{"formula": "Au2CdSiS2Se2", "sg": "Fmm2", "xc": "MACE-MPA-0 (machine-learned potential)", "lowest optical-branch frequency at the BZ center (negative for an imaginary mode) [cm^-1]": -27.20}
{"formula": "AlLi2BSe4", "sg": "I-4", "xc": "r²SCAN", "lowest optical-branch frequency at the BZ center (negative for an imaginary mode) [cm^-1]": 84.03}
{"formula": "InFe2Nb2", "sg": "P4/mbm", "xc": "MACE-MPA-0 (machine-learned potential)", "lowest optical-branch frequency at the BZ center (negative for an imaginary mode) [cm^-1]": 66.50}
{"formula": "PbCaGe2O6", "sg": "Fm-3m", "xc": "MACE-MPA-0 (machine-learned potential)", "lowest optical-branch frequency at the BZ center (negative for an imaginary mode) [cm^-1]": -160.1}
{"formula": "HfRbBr3", "sg": "P63/mmc", "xc": "DFT-LDA", "lowest optical-branch frequency at the BZ center (negative for an imaginary mode) [cm^-1]": -34.58}
{"formula": "ZrAl2BaO6", "sg": "P21/c", "xc": "MACE-MPA-0 (machine-learned potential)", "lowest optical-branch frequency at the BZ center (negative for an imaginary mode) [cm^-1]": -55.05}
{"formula": "InCu3BaS4", "sg": "Ama2", "xc": "PET-OMat-S (machine-learned potential)", "lowest optical-branch frequency at the BZ center (negative for an imaginary mode) [cm^-1]": 20.49}
{"formula": "Y3Te2Se2", "sg": "C2/m", "xc": "PET-OMat-S (machine-learned potential)", "lowest optical-branch frequency at the BZ center (negative for an imaginary mode) [cm^-1]": 63.13}